- trirutile cobalt(II) antimonate: r²SCAN+U+rVV10 magnetic moment per atom 0.00 μB per atom
- AgNbI6 in P-31c: r²SCAN+rVV10 magnetic moment per atom 0.00 μB per atom
- SnBr2F2 in I4/mmm: r²SCAN+rVV10 magnetic moment per atom 0.00 μB per atom
- CoRh2Se4 in Fd-3m, transition: Néel: r²SCAN+rVV10 fit to orders paramagnetic Curie temperature θ_p by total-energy mapping of magnetic orders -668 K, magnon bandwidth W from a fit to the energies of magnetic configurations 86 meV, magnon speed from a fit to the energies of magnetic configurations 47.1 km/s
- Sn3Pt6Mg5Sc in P3m1: DFT (PBE) volume 19.6 Å3/atom
- LiRhF4 in P21/c: r²SCAN+rVV10 enthalpy of formation -2.29 eV atom⁻¹
- Mn2MgSr2P2O2 in I4/mmm: r2SCAN meta-GGA enthalpy of formation -1.88 eV atom⁻¹
- Mn2LaB2 in I4/mmm, double counting: fixed, kelvin: 600: PBEsol+DMFT at 600 K with a fixed double counting proportion of states on the magnetic ions at the poorer edge of the DMFT band gap, defined as 0 if the gap is absent or set by a broad band 0.0 %
- PbFe2Te4 in C2/m: r²SCAN+rVV10 largest local moment 3.11 Bohr magnetons, magnetization 0.00 T, FM stabilisation energy against the most favourable competing order -140 meV per magnetic atom
- Fe3Mn2Li3O8 in R-3m: r²SCAN+U largest local moment 4.06 Bohr magnetons, magnetization 0.38 T, Fermi-level spin polarization magnitude 100 %, FM stabilisation energy against the most favourable competing order -22 meV per magnetic atom
- TcMn2RbN4 in I-42m: r²SCAN+rVV10 volume 13.9 Å3/atom
- Li9Mn4Ti3O16 in R3, transition: Curie: r²SCAN fit to orders mean-field T_C from exchange constants fitted to the energies of magnetic configurations 621 K, paramagnetic Curie temperature θ_p by total-energy mapping of magnetic orders 621 K, magnon bandwidth W from a fit to the energies of magnetic configurations 167 meV, spin-wave stiffness D from energy mapping 176 meV Å²